DFT results

Crystal, Symmetry, Functional, Result
Mn3Sr5O12F, P6_3/m, r²SCAN+U, "u_rms,∥c(Sr, 298 K) 0.086 Å; root-mean-square displacement of strontium perpendicular to the c axis at 298 K 0.099 Å; u_rms,∥c(Mn, 298 K) 0.081 Å; root-mean-square displacement of manganese perpendicular to the c axis at 298 K 0.079 Å; u_rms,∥c(O, 298 K) 0.111 Å; root-mean-square displacement of oxygen perpendicular to the c axis at 298 K 0.120 Å"
AlCa3Na3Sb4, P6_3mc, r²SCAN+rVV10, "u_rms,∥c(Na, 298 K) 0.211 Å; root-mean-square displacement of sodium perpendicular to the c axis at 298 K 0.160 Å; u_rms,∥c(Ca, 298 K) 0.114 Å; root-mean-square displacement of calcium perpendicular to the c axis at 298 K 0.128 Å; u_rms,∥c(Al, 298 K) 0.118 Å; root-mean-square displacement of aluminum perpendicular to the c axis at 298 K 0.103 Å"
CaCu(AsO4)(OH) (calcium copper arsenate hydroxide), P2_12_12_1, r2SCAN, "RMS atomic displacement (Ca, a axis, 298 K) 0.090 Å; u_rms(Ca) along b at 298 K 0.088 Å; u_rms,∥c(Ca, 298 K) 0.083 Å; RMS atomic displacement (Cu, a axis, 298 K) 0.069 Å; u_rms(Cu) along b at 298 K 0.082 Å; u_rms,∥c(Cu, 298 K) 0.099 Å"
V2CrScO6, P1, r²SCAN+U, "RMS atomic displacement (Sc, a axis, 298 K) 0.064 Å; u_rms(Sc) along b at 298 K 0.063 Å; u_rms,∥c(Sc, 298 K) 0.065 Å; RMS atomic displacement (Cr, a axis, 298 K) 0.057 Å; u_rms(Cr) along b at 298 K 0.057 Å; u_rms,∥c(Cr, 298 K) 0.057 Å"
MoRh2Ba3O9, P6_3/mmc, r2SCAN, "u_rms,∥c(O, 298 K) 0.087 Å; root-mean-square displacement of oxygen perpendicular to the c axis at 298 K 0.084 Å"
Co10Ba3O17, R-3m, r²SCAN+U, "u_rms,∥c(Ba, 298 K) 0.090 Å; root-mean-square displacement of barium perpendicular to the c axis at 298 K 0.079 Å; u_rms,∥c(Co, 298 K) 0.063 Å; root-mean-square displacement of cobalt perpendicular to the c axis at 298 K 0.060 Å; u_rms,∥c(O, 298 K) 0.079 Å; root-mean-square displacement of oxygen perpendicular to the c axis at 298 K 0.079 Å"
AlSiTe, R-3m, r²SCAN+rVV10, "u_rms,∥c(Al, 298 K) 0.110 Å; root-mean-square displacement of aluminum perpendicular to the c axis at 298 K 0.105 Å; u_rms,∥c(Si, 298 K) 0.105 Å; root-mean-square displacement of silicon perpendicular to the c axis at 298 K 0.090 Å; u_rms,∥c(Te, 298 K) 0.117 Å; root-mean-square displacement of tellurium perpendicular to the c axis at 298 K 0.098 Å"
Pt2ZrMgSb2, I-42d, r2SCAN, "u_rms,∥c(Sb, 298 K) 0.069 Å; root-mean-square displacement of antimony perpendicular to the c axis at 298 K 0.069 Å"
VTaMg2O6, R3, r²SCAN+U, "u_rms,∥c(O, 298 K) 0.076 Å; root-mean-square displacement of oxygen perpendicular to the c axis at 298 K 0.072 Å"
lautite (CuAsS), Pnma, r2SCAN, "RMS atomic displacement (Cu, a axis, 298 K) 0.108 Å; u_rms(Cu) along b at 298 K 0.120 Å; u_rms,∥c(Cu, 298 K) 0.115 Å; RMS atomic displacement (As, a axis, 298 K) 0.087 Å; u_rms(As) along b at 298 K 0.095 Å; u_rms,∥c(As, 298 K) 0.091 Å"
Rb2CrO4, Pnma, r2SCAN, "RMS atomic displacement (Rb, a axis, 298 K) 0.134 Å; u_rms(Rb) along b at 298 K 0.149 Å; u_rms,∥c(Rb, 298 K) 0.146 Å; RMS atomic displacement (Cr, a axis, 298 K) 0.109 Å; u_rms(Cr) along b at 298 K 0.117 Å; u_rms,∥c(Cr, 298 K) 0.112 Å"
HfRh2Ba3O9, P-3m1, r2SCAN, "u_rms,∥c(Ba, 298 K) 0.073 Å; root-mean-square displacement of barium perpendicular to the c axis at 298 K 0.073 Å; u_rms,∥c(Rh, 298 K) 0.049 Å; root-mean-square displacement of rhodium perpendicular to the c axis at 298 K 0.049 Å; u_rms,∥c(Hf, 298 K) 0.052 Å; root-mean-square displacement of hafnium perpendicular to the c axis at 298 K 0.054 Å"